First-principles data

r2SCAN run on a-InGaZnO4 cooled at a rate of 3 × 10¹² K/s, O atom (bonded to 2 In and 1 Zn; 2.94 Å from the defect) at an O vacancy with one H 2.4 Å away (charge -1; as H on metal; the missing O was bonded to 2 Ga and 1 Zn; the metals nearest to the vacant site are Zn at 1.4 Å, Ga at 1.4 Å, Ga at 2.0 Å, Zn at 3.4 Å and Zn at 3.7 Å) (remark: not checked against measurements; a learned potential made the glass; it may ionize in a larger cell; metals trap two of the electrons, and in HSE06 such forms are almost never as stable as charge +1; without the cell's charged background, about 0.2 eV higher per unit of positive charge; with the core hole its sign may differ) finished: initial-state chemical shift of the O 1s binding energy from its mean in the defect-free film = -0.53 eV, initial-state ΔBE(O 1s) vs. the same atom without the defect = 0.07 eV
r2SCAN run on amorphous indium gallium zinc oxide with an atomic ratio of In:Ga:Zn = 1:1:2, O atom (bonded to 2 In and 2 Zn; 3.24 Å from the defect) at an O vacancy (charge 0; the missing O was bonded to 1 In and 2 Zn; nearest metals Zn at 1.6 Å, Zn at 1.6 Å, In at 2.1 Å, Zn at 2.8 Å and In at 3.0 Å) (remark: not checked against measurements; a learned potential made the glass; with the core hole its sign may differ) finished: initial-state chemical shift of the O 1s binding energy from its mean in the defect-free film = 0.01 eV, initial-state ΔBE(O 1s) vs. the same atom without the defect = 0.01 eV
r2SCAN run on amorphous Ga-Zn oxide (Ga:Zn = 1:1), O atom (bonded to 1 Ga and 3 Zn; to 1 Ga and 2 Zn without the defect; 3.03 Å from the defect) at an O vacancy with one H 3.9 Å away (charge -1; as H on metal; the missing O was bonded to 3 Ga; the metals nearest to the vacant site are Ga at 1.3 Å, Ga at 1.5 Å, Zn at 1.8 Å, Zn at 3.2 Å and Zn at 3.3 Å) (remark: not checked against measurements; a learned potential made the glass; metals trap two of the electrons; without the cell's charged background, about 0.2 eV higher per unit of positive charge; with the core hole its sign may differ) finished: initial-state chemical shift of the O 1s binding energy from its mean in the defect-free film = -0.29 eV, initial-state ΔBE(O 1s) vs. the same atom without the defect = -0.05 eV
r2SCAN run on non-crystalline In-Zn oxide of metal composition In:Zn = 1:3, O atom (bonded to 1 In and 2 Zn; to 1 In and 3 Zn without the defect; 2.77 Å from the defect) at interstitial H (charge -1; as H on metal; nearest metals Zn at 1.6 Å, In at 1.9 Å, Zn at 2.7 Å, Zn at 3.0 Å and Zn at 3.1 Å) (remark: not checked against measurements; a learned potential made the glass; usually not the lowest form at this charge; without the cell's charged background, about 0.2 eV higher per unit of positive charge; with the core hole its sign may differ) finished: initial-state chemical shift of the O 1s binding energy from its mean in the defect-free film = -0.43 eV, initial-state ΔBE(O 1s) vs. the same atom without the defect = -0.67 eV
r2SCAN run on non-crystalline In-Zn oxide of metal composition In:Zn = 5:1, O atom (bonded to 4 In; 3.87 Å from the defect) at interstitial H (charge +1; as a hydroxyl; nearest metals Zn at 2.3 Å, In at 2.4 Å, In at 2.4 Å, In at 2.6 Å and In at 3.7 Å) (remark: not checked against measurements; a learned potential made the glass; without the cell's charged background, about 0.2 eV higher per unit of positive charge; with the core hole its sign may differ) finished: initial-state chemical shift of the O 1s binding energy from its mean in the defect-free film = 0.53 eV, initial-state ΔBE(O 1s) vs. the same atom without the defect = 0.11 eV
r2SCAN run on amorphous indium gallium zinc oxide with an atomic ratio of In:Ga:Zn = 5:1:3, O atom (bonded to 2 In and 2 Zn; 3.25 Å from the defect) at interstitial H (charge -1; as a hydroxyl; nearest metals Ga at 2.3 Å, Zn at 2.4 Å, In at 2.7 Å, Zn at 2.8 Å and In at 2.9 Å) (remark: not checked against measurements; a learned potential made the glass; it may ionize in a larger cell; metals trap two of the electrons, and in HSE06 such forms are almost never as stable as charge +1; includes a lasting rearrangement of the glass; without the cell's charged background, about 0.2 eV higher per unit of positive charge; with the core hole its sign may differ) finished: initial-state chemical shift of the O 1s binding energy from its mean in the defect-free film = -0.10 eV, initial-state ΔBE(O 1s) vs. the same atom without the defect = -0.32 eV
r2SCAN run on non-crystalline Ga-Zn oxide of metal composition Ga:Zn = 5:1, O atom (bonded to 3 Ga; 3.60 Å from the defect) at interstitial H (charge +1; as a hydroxyl; nearest metals Ga at 2.4 Å, Zn at 2.5 Å, Zn at 2.5 Å, Ga at 2.6 Å and Ga at 2.8 Å) (remark: not checked against measurements; a learned potential made the glass; without the cell's charged background, about 0.2 eV higher per unit of positive charge; with the core hole its sign may differ) finished: initial-state chemical shift of the O 1s binding energy from its mean in the defect-free film = 0.09 eV, initial-state ΔBE(O 1s) vs. the same atom without the defect = 0.08 eV
r2SCAN run on non-crystalline Ga-Zn oxide of metal composition Ga:Zn = 1:5, O atom (bonded to 4 Zn; 3.73 Å from the defect) at an O vacancy holding one H (charge +1; as H on metal; the missing O was bonded to 2 Ga and 1 Zn; nearest metals Ga at 1.9 Å, Ga at 2.0 Å, Zn at 2.6 Å, Zn at 3.0 Å and Zn at 3.4 Å) (remark: not checked against measurements; a learned potential made the glass; without the cell's charged background, about 0.2 eV higher per unit of positive charge; with the core hole its sign may differ) finished: initial-state chemical shift of the O 1s binding energy from its mean in the defect-free film = -0.17 eV, initial-state ΔBE(O 1s) vs. the same atom without the defect = 0.02 eV
r2SCAN run on non-crystalline In-Ga oxide of metal composition In:Ga = 3:1, O atom (bonded to 2 In and 1 Ga; 2.78 Å from the defect) at an O vacancy (charge 0; the missing O was bonded to 2 In and 1 Ga; nearest metals In at 1.9 Å, In at 2.1 Å, Ga at 2.1 Å, In at 3.4 Å and In at 3.5 Å) (remark: not checked against measurements; a learned potential made the glass; it may ionize in a larger cell; with the core hole its sign may differ) finished: initial-state chemical shift of the O 1s binding energy from its mean in the defect-free film = -0.12 eV, initial-state ΔBE(O 1s) vs. the same atom without the defect = 0.28 eV
r2SCAN run on amorphous In-Ga-Zn oxide (In:Ga:Zn = 5:1:6), O atom (of a hydroxyl; neighbours Zn at 2.06 Å (which has 4 O), Zn at 2.31 Å (5 O), In at 2.42 Å (6 O); H at 0.971 Å; 0.97 Å from the defect) at an O vacancy holding two H (charge +2; as one H on metal and a hydroxyl; the missing O was bonded to 4 Zn; nearest metals Zn at 1.9 Å, Zn at 1.9 Å, Zn at 2.0 Å, Zn at 2.0 Å and Ga at 3.6 Å) (remark: not checked against measurements; a learned potential made the glass; without the cell's charged background, about 0.2 eV higher per unit of positive charge; with the core hole its sign may differ) finished: initial-state chemical shift of the O 1s binding energy from its mean in the defect-free film = 0.77 eV, initial-state ΔBE(O 1s) vs. the same atom without the defect = 1.39 eV
r2SCAN run on non-crystalline Ga-Zn oxide of metal composition Ga:Zn = 1:2, O atom (bonded to 1 Ga and 2 Zn; 3.90 Å from the defect) at interstitial H (charge -1; as a hydroxyl; nearest metals Ga at 2.3 Å, Zn at 2.4 Å, Ga at 2.6 Å, Ga at 2.7 Å and Zn at 2.8 Å) (remark: not checked against measurements; a learned potential made the glass; it may ionize in a larger cell; metals trap two of the electrons, and in HSE06 such forms are almost never as stable as charge +1; without the cell's charged background, about 0.2 eV higher per unit of positive charge; with the core hole its sign may differ) finished: initial-state chemical shift of the O 1s binding energy from its mean in the defect-free film = -0.16 eV, initial-state ΔBE(O 1s) vs. the same atom without the defect = 0.13 eV
r2SCAN run on amorphous In-Zn oxide (In:Zn = 1:2), O atom (bonded to 2 In and 1 Zn; 2.68 Å from the defect) at interstitial H (charge -1; as a hydroxyl; nearest metals Zn at 2.4 Å, Zn at 2.4 Å, Zn at 2.4 Å, Zn at 2.4 Å and In at 2.5 Å) (remark: not checked against measurements; a learned potential made the glass; it may ionize in a larger cell; metals trap two of the electrons, and in HSE06 such forms are almost never as stable as charge +1; without the cell's charged background, about 0.2 eV higher per unit of positive charge; with the core hole its sign may differ) finished: initial-state chemical shift of the O 1s binding energy from its mean in the defect-free film = -0.16 eV, initial-state ΔBE(O 1s) vs. the same atom without the defect = -0.08 eV